Calculated properties

According to DFT (r2SCAN), tetragonal Mg-Ir-Bi compound Mg2IrBi in P4/mmm, No. 123 has a reflectivity at 450 nm of 59 %, a reflectivity at 550 nm of 62 %, a reflectivity at 633 nm of 66 % and a reflectivity at 650 nm of 66 %.
According to DFT (r2SCAN), Fe4CoGa2 in R-3m has a reflectivity at 450 nm of 46 %, a reflectivity at 550 nm of 53 %, a reflectivity at 633 nm of 57 % and a reflectivity at 650 nm of 56 %.
According to DFT (r2SCAN), monoclinic Mo-Rh-Ir compound Mo4Rh2Ir3 in C2/m, No. 12 has a reflectivity at 450 nm of 65 %, a reflectivity at 550 nm of 66 %, a reflectivity at 633 nm of 67 % and a reflectivity at 650 nm of 67 %.
At the DFT (r2SCAN) level, tetragonal Ta-Pt-Al compound Ta2PtAl in P4mm, No. 99 shows a reflectivity at 450 nm of 53 %, a reflectivity at 550 nm of 61 %, a reflectivity at 633 nm of 60 % and a reflectivity at 650 nm of 59 %.
According to DFT (r2SCAN), monoclinic Ca-La-Ir compound Ca2La3Ir2 in C2/m, No. 12 has a reflectivity at 450 nm of 45 %, a reflectivity at 550 nm of 47 %, a reflectivity at 633 nm of 52 % and a reflectivity at 650 nm of 55 %.
According to DFT (r2SCAN), orthorhombic Sr-Pt-Al compound SrPtAl4 in Cmcm, No. 63 has a reflectivity at 450 nm of 58 %, a reflectivity at 550 nm of 58 %, a reflectivity at 633 nm of 63 % and a reflectivity at 650 nm of 63 %.
According to DFT (r2SCAN), cubic Y-Mg-Pd-Pt compound YMgPdPt in F-43m, No. 216 has a reflectivity at 450 nm of 39 %, a reflectivity at 550 nm of 67 %, a reflectivity at 633 nm of 70 % and a reflectivity at 650 nm of 70 %.
At the DFT (r2SCAN) level, monoclinic Ag-Zn-Al compound Ag2Zn3Al2 in C2/m, No. 12 shows a reflectivity at 450 nm of 79 %, a reflectivity at 550 nm of 77 %, a reflectivity at 633 nm of 76 % and a reflectivity at 650 nm of 76 %.
According to DFT (r2SCAN), tetragonal Y-Ru-Al compound Y2Ru5Al9 in I4/mmm, No. 139 has a reflectivity at 450 nm of 44 %, a reflectivity at 550 nm of 47 %, a reflectivity at 633 nm of 50 % and a reflectivity at 650 nm of 50 %.
According to DFT (r2SCAN), orthorhombic Sr2RhIrN2 (strontium rhodium iridium nitride) in Pmmm, No. 47 has a reflectivity at 450 nm of 41 %, a reflectivity at 550 nm of 41 %, a reflectivity at 633 nm of 52 % and a reflectivity at 650 nm of 55 %.
At the DFT (r2SCAN) level, monoclinic ordered SrSn0.5Ge0.5 in P2_1/m, No. 11 shows a reflectivity at 450 nm of 44 %, a reflectivity at 550 nm of 45 %, a reflectivity at 633 nm of 41 % and a reflectivity at 650 nm of 40 %.
According to DFT (r2SCAN), rhombohedral Ca-Rh-Au compound Ca4RhAu3 in R-3m, No. 166 has a reflectivity at 450 nm of 61 %, a reflectivity at 550 nm of 70 %, a reflectivity at 633 nm of 72 % and a reflectivity at 650 nm of 71 %.
At the DFT (r2SCAN) level, VW4Cr in P4/mmm shows a reflectivity at 450 nm of 57 %, a reflectivity at 550 nm of 58 %, a reflectivity at 633 nm of 58 % and a reflectivity at 650 nm of 58 %.
According to DFT (r2SCAN), Ca2ScO3 in Immm has a reflectivity at 450 nm of 3 %, a reflectivity at 550 nm of 33 %, a reflectivity at 633 nm of 59 % and a reflectivity at 650 nm of 60 %.
At the DFT (r2SCAN) level, monoclinic Ti-Pd-Au compound TiPd6Au2 in C2/m, No. 12 shows a reflectivity at 450 nm of 62 %, a reflectivity at 550 nm of 65 %, a reflectivity at 633 nm of 65 % and a reflectivity at 650 nm of 66 %.
At the DFT (r2SCAN) level, tetragonal Zr-Ni-Ir compound Zr5Ni2Ir in I4/mcm, No. 140 shows a reflectivity at 450 nm of 52 %, a reflectivity at 550 nm of 55 %, a reflectivity at 633 nm of 58 % and a reflectivity at 650 nm of 58 %.
According to DFT (r2SCAN), Sr2Zn2Si3 in Cmcm has a reflectivity at 450 nm of 53 %, a reflectivity at 550 nm of 49 %, a reflectivity at 633 nm of 46 % and a reflectivity at 650 nm of 47 %.
According to DFT (r2SCAN), hexagonal La-Ni-Al compound LaNi3Al2 in P6/mmm, No. 191 has a reflectivity at 450 nm of 46 %, a reflectivity at 550 nm of 41 %, a reflectivity at 633 nm of 55 % and a reflectivity at 650 nm of 56 %.
According to DFT (r2SCAN), Ba2Ca2Mg15 in R-3m has a reflectivity at 450 nm of 72 %, a reflectivity at 550 nm of 78 %, a reflectivity at 633 nm of 79 % and a reflectivity at 650 nm of 79 %.
At the DFT (r2SCAN) level, tetragonal Sr-La-Mg compound Sr3LaMg4 in P4/mmm, No. 123 shows a reflectivity at 450 nm of 54 %, a reflectivity at 550 nm of 56 %, a reflectivity at 633 nm of 54 % and a reflectivity at 650 nm of 55 %.
At the DFT (r2SCAN) level, tetragonal Zr-Ni-Ag compound ZrNiAg in P4/nmm, No. 129 shows a reflectivity at 450 nm of 53 %, a reflectivity at 550 nm of 52 %, a reflectivity at 633 nm of 50 % and a reflectivity at 650 nm of 50 %.
At the r2SCAN+rVV10 level, tetragonal Sr2LaInO (strontium lanthanum indium oxide) in P4/mmm, No. 123 shows a reflectivity at 450 nm of 44 %, a reflectivity at 550 nm of 46 %, a reflectivity at 633 nm of 49 % and a reflectivity at 650 nm of 49 %.
At the r2SCAN+rVV10 level, monoclinic GeSbS in C2/m, No. 12 shows a reflectivity at 450 nm of 34 %, a reflectivity at 550 nm of 35 %, a reflectivity at 633 nm of 46 % and a reflectivity at 650 nm of 48 %.
At the DFT (r2SCAN) level, cubic Hf-Mo-Al compound Hf2MoAl in Fm-3m, No. 225 shows a reflectivity at 450 nm of 51 %, a reflectivity at 550 nm of 46 %, a reflectivity at 633 nm of 50 % and a reflectivity at 650 nm of 52 %.
At the DFT (r2SCAN) level, tetragonal Nb4Co4Si7 (niobium cobalt silicide) in I4/mmm, No. 139 shows a reflectivity at 450 nm of 45 %, a reflectivity at 550 nm of 48 %, a reflectivity at 633 nm of 51 % and a reflectivity at 650 nm of 51 %.
At the DFT (r2SCAN) level, tetragonal La-Al-Sn compound LaAlSn2 in P4/mmm, No. 123 shows a reflectivity at 450 nm of 66 %, a reflectivity at 550 nm of 68 %, a reflectivity at 633 nm of 72 % and a reflectivity at 650 nm of 74 %.
At the DFT (r2SCAN) level, hexagonal Ta-Co-Al compound TaCoAl in P-62m, No. 189 shows a reflectivity at 450 nm of 55 %, a reflectivity at 550 nm of 54 %, a reflectivity at 633 nm of 57 % and a reflectivity at 650 nm of 59 %.
According to DFT (r2SCAN), Sr4Pd in Pm-3m has a reflectivity at 450 nm of 46 %, a reflectivity at 550 nm of 58 %, a reflectivity at 633 nm of 73 % and a reflectivity at 650 nm of 73 %.
According to DFT (r2SCAN), Cu2Se3S in Pm has a reflectivity at 450 nm of 36 %, a reflectivity at 550 nm of 25 %, a reflectivity at 633 nm of 22 % and a reflectivity at 650 nm of 24 %.
At the DFT (r2SCAN) level, MgFeRh2 in P4/mmm shows a reflectivity at 450 nm of 59 %, a reflectivity at 550 nm of 63 %, a reflectivity at 633 nm of 61 % and a reflectivity at 650 nm of 60 %.
According to DFT (r2SCAN), orthorhombic CaRhSi2 (calcium rhodium silicide) in Cmcm, No. 63 has a reflectivity at 450 nm of 40 %, a reflectivity at 550 nm of 42 %, a reflectivity at 633 nm of 53 % and a reflectivity at 650 nm of 55 %.
At the DFT (r2SCAN) level, hexagonal MgNiP (magnesium nickel phosphide) in P-62m, No. 189 shows a reflectivity at 450 nm of 41 %, a reflectivity at 550 nm of 39 %, a reflectivity at 633 nm of 31 % and a reflectivity at 650 nm of 30 %.